First-principles data

The reaction O-H* + B(OEt)3 → O-B(OEt)2* + EtOH (first ligand exchange) on α-cristobalite SiO2(101) with single silanols (one OH per surface Si) at 4.9 per nm² (1.63 nm² cell) was studied in ωB97M-V//r2SCAN+rVV10 (remark: r2SCAN+rVV10 missed its lab check on barriers; a higher saddle may lie on the way), where its activation barrier from the adsorbed state equals 1.15 eV, its ETS relative to separated reactants equals 0.05 eV, its reverse barrier from the adsorbed products equals 1.05 eV and its overall reaction barrier, maximum energy rise from any state to a subsequent state, including product desorption equals 1.15 eV. The reaction SiH3CH3(g) → SiH2CH3* + H* (dissociative adsorption) at the two atoms of one dimer (bare Si and bare Si) on Si(001)-(2×1) with all other surface sites capped by Cl (2.36 nm² cell) was studied in HSE06-D3(BJ)//r2SCAN+rVV10 (remark: r2SCAN+rVV10 missed its lab check on barriers), where its activation barrier from the adsorbed state equals 0.31 eV, its ETS relative to separated reactants equals -0.60 eV and its activation energy of the reverse reaction equals 2.02 eV. The reaction Ge2H6(g) → GeH3* + GeH3* (dissociative adsorption; GeH3 goes to the Ge atom and GeH3 to the Si atom) at two neighbouring rebonded atoms at a step's foot (bare Si and bare Ge) on Si(001)-(2×1):H surface with SB steps of the rebonded type, bare only at the reaction site (4.73 nm² cell) was studied in r2SCAN+rVV10 (remark: this method missed its lab check on barriers), where its activation barrier from the adsorbed state equals 0.56 eV and its ETS relative to separated reactants equals -0.05 eV.